Ti8Mo2Os (space group C2/m)
functional: r²SCAN
maximum ρλ over the transport axes: 17.5 ×10⁻¹⁶ Ω m²

Sc3Zn3Ga2 (space group Cmcm)
functional: r²SCAN
maximum ρλ over the transport axes: 28.3 ×10⁻¹⁶ Ω m²

YCu3Si2 (space group C2/m)
functional: r²SCAN
maximum ρλ over the transport axes: 26.2 ×10⁻¹⁶ Ω m²

NbTcP (space group Pnma)
functional: r²SCAN
maximum ρλ over the transport axes: 20.4 ×10⁻¹⁶ Ω m²

Rh2AuSi4 (space group R-3m)
functional: r²SCAN
maximum ρλ over the transport axes: 21.5 ×10⁻¹⁶ Ω m²

BaPt2Al (space group Pmmn)
functional: r²SCAN
maximum ρλ over the transport axes: 94.8 ×10⁻¹⁶ Ω m²

Mg3Pd4Au (space group Pmmm)
functional: r²SCAN
maximum ρλ over the transport axes: 21.1 ×10⁻¹⁶ Ω m²

Ti5FeRh4 (space group P4/mmm)
functional: r²SCAN
maximum ρλ over the transport axes: 14.0 ×10⁻¹⁶ Ω m²
spin polarisation of the current: 32 %